Calculated properties

amorphous oxide of In and Ga in the atomic ratio 1:2, Ga atom (bonded to 5 O at 1.88 to 2.00 Å), sample 4, generated by quenching, no defect introduced / r²SCAN with semicore states (remark: such values missed their lab check; a learned potential made the glass; the sign means little, as η is near 1) / C_Q(⁷¹Ga): -11.4 MHz
amorphous oxide of In and Ga in the atomic ratio 2:1, Ga atom (bonded to 4 O; 3.45 Å from the defect) at an O vacancy holding one H (charge +1; as H on metal; the missing O was bonded to 2 In and 2 Ga; nearest metals Ga at 1.8 Å, Ga at 2.6 Å, In at 2.7 Å, Ga at 3.5 Å and Ga at 3.5 Å) / LAK on r²SCAN geometries (remark: such values missed their lab check; a learned potential made the glass; includes a lasting rearrangement of the glass) / C_Q(⁷¹Ga): 14.7 MHz
amorphous oxide of Ga and Zn in the atomic ratio 1:1, Ga atom (bonded to 4 O; 3.64 Å from the defect) at an O vacancy (charge 0; the missing O was bonded to 4 Zn; nearest metals Zn at 1.8 Å, Zn at 1.8 Å, Zn at 1.9 Å, Zn at 3.0 Å and Ga at 3.3 Å) / HSE06 on r²SCAN geometries (remark: such values missed their lab check; a learned potential made the glass) / C_Q(⁷¹Ga): 18.1 MHz
amorphous oxide of Ga and Zn in the atomic ratio 5:1, Ga atom (bonded to 4 O; 3.90 Å from the defect) at an O vacancy holding one H (charge -1; as H on metal; the missing O was bonded to 3 Ga; nearest metals Ga at 1.5 Å, Ga at 1.5 Å, Ga at 1.8 Å, Ga at 3.3 Å and Ga at 3.5 Å) / LAK on r²SCAN geometries (remark: such values missed their lab check; a learned potential made the glass; metals trap two of the electrons) / C_Q(⁷¹Ga): -13.0 MHz
amorphous Ga2O3, Ga atom (bonded to 5 O at 1.89 to 2.07 Å), defect-free, quenched sample 7 / LAK on r²SCAN geometries (remark: such values missed their lab check; a learned potential made the glass) / C_Q(⁷¹Ga): -17.3 MHz
amorphous oxide of In and Ga in the atomic ratio 1:5, Ga atom (bonded to 4 O; 3.05 Å from the defect) at interstitial H (charge -1; as H on metal; nearest metals Ga at 1.9 Å, In at 1.9 Å, Ga at 3.0 Å, Ga at 3.2 Å and Ga at 3.5 Å) / LAK on r²SCAN geometries (remark: such values missed their lab check; a learned potential made the glass; usually not the lowest form at this charge) / C_Q(⁷¹Ga): -18.9 MHz
melt-quenched amorphous InGaZnO4 (quench rate 3 K/ps), Ga atom (bonded to 5 O; to 4 O without the defect; 3.65 Å from the defect) at an O vacancy with one H 3.7 Å away (charge -1; as H on metal; the missing O was bonded to 1 In, 1 Ga and 2 Zn; the metals nearest to the vacant site are Ga at 1.2 Å, Ga at 1.7 Å, Ga at 2.8 Å, Zn at 3.0 Å and In at 3.3 Å) / HSE06 on r²SCAN geometries (remark: such values missed their lab check; a learned potential made the glass; it may ionize in a larger cell; metals trap two of the electrons, and in HSE06 such forms are almost never as stable as charge +1) / C_Q(⁷¹Ga): 18.6 MHz
amorphous phase of In-Ga-Zn-O with 1:4:1 cation stoichiometry, Ga atom (bonded to 4 O; 4.00 Å from the defect) at an O vacancy holding one H (charge +1; as H on metal; the missing O was bonded to 1 In, 1 Ga and 2 Zn; nearest metals Zn at 1.9 Å, Zn at 1.9 Å, In at 2.2 Å, Ga at 2.5 Å and Ga at 3.6 Å) / LAK on r²SCAN geometries (remark: such values missed their lab check; a learned potential made the glass) / C_Q(⁷¹Ga): 7.8 MHz
amorphous In-Ga-Zn oxide (In:Ga:Zn = 3:2:1), Ga atom (bonded to 4 O; 3.71 Å from the defect) at interstitial H (charge +1; as a hydroxyl; nearest metals Zn at 2.4 Å, In at 2.6 Å, Zn at 2.8 Å, Ga at 3.2 Å and Ga at 3.4 Å) / LAK on r²SCAN geometries (remark: such values missed their lab check; a learned potential made the glass) / C_Q(⁷¹Ga): 23.3 MHz
amorphous oxide of Ga and Zn in the atomic ratio 2:1, Ga atom (bonded to 5 O; 3.94 Å from the defect) at an O vacancy holding two H (charge +2; as one H on metal and a hydroxyl; the missing O was bonded to 2 Ga and 2 Zn; nearest metals Ga at 1.7 Å, Ga at 2.3 Å, Zn at 2.4 Å, Zn at 2.5 Å and Ga at 3.5 Å) / LAK on r²SCAN geometries (remark: such values missed their lab check; a learned potential made the glass) / C_Q(⁷¹Ga): -19.7 MHz
amorphous phase of In-Ga-Zn-O with 1:1:2 cation stoichiometry, Ga atom (with a share of the trapped electrons; neighbours O at 1.87, 1.93 and 1.93 Å; nearest metal Zn at 2.58 Å; 1.62 Å from the defect) at an O vacancy (charge 0; the missing O was bonded to 1 Ga and 2 Zn; nearest metals Zn at 1.6 Å, Ga at 1.6 Å, Zn at 2.1 Å, Zn at 3.3 Å and Ga at 3.3 Å) / DFT (r2SCAN) (remark: such values missed their lab check; a learned potential made the glass; includes a lasting rearrangement of the glass) / C_Q(⁷¹Ga): -20.3 MHz / EFG tensor asymmetry: 0.22
amorphous phase of In-Ga-Zn-O with 3:1:1 cation stoichiometry, Ga atom (bonded to 4 O at 1.83 to 1.85 Å), sample 5, generated by quenching, no defect introduced / r²SCAN with semicore states (remark: such values missed their lab check; a learned potential made the glass) / C_Q(⁷¹Ga): -8.1 MHz
amorphous phase of In-Ga-Zn-O with 5:1:6 cation stoichiometry, Ga atom (bonded to 4 O at 1.82 to 1.91 Å), sample 7, generated by quenching, no defect introduced / LAK on r²SCAN geometries (remark: such values missed their lab check; a learned potential made the glass) / C_Q(⁷¹Ga): -16.3 MHz
amorphous phase of In-Ga-Zn-O with 1:3:2 cation stoichiometry, Ga atom (bonded to 4 O; 3.46 Å from the defect) at an O vacancy holding two H (charge +2; as one H on metal and a hydroxyl; the missing O was bonded to 2 Ga and 2 Zn; nearest metals Zn at 1.5 Å, Ga at 1.9 Å, Zn at 2.2 Å, Ga at 2.3 Å and Ga at 3.3 Å) / DFT (r2SCAN) (remark: such values missed their lab check; a learned potential made the glass) / C_Q(⁷¹Ga): 16.1 MHz / EFG tensor asymmetry: 0.48
amorphous oxide of Ga and Zn in the atomic ratio 1:2, Ga atom (bonded to 4 O; 3.92 Å from the defect) at an O vacancy holding one H (charge +1; as H on metal; the missing O was bonded to 1 Ga and 3 Zn; nearest metals Ga at 1.8 Å, Zn at 2.3 Å, Zn at 2.4 Å, Zn at 2.5 Å and Zn at 3.6 Å) / DFT (r2SCAN) (remark: such values missed their lab check; a learned potential made the glass) / C_Q(⁷¹Ga): -9.7 MHz / EFG tensor asymmetry: 0.13
amorphous oxide of In and Ga in the atomic ratio 1:1, Ga atom (bonded to 4 O; 3.53 Å from the defect) at an O vacancy holding one H (charge +1; as H on metal; the missing O was bonded to 1 In and 2 Ga; nearest metals Ga at 1.9 Å, In at 2.2 Å, Ga at 2.4 Å, Ga at 2.9 Å and Ga at 3.5 Å) / HSE06 on r²SCAN geometries (remark: such values missed their lab check; a learned potential made the glass) / C_Q(⁷¹Ga): 15.4 MHz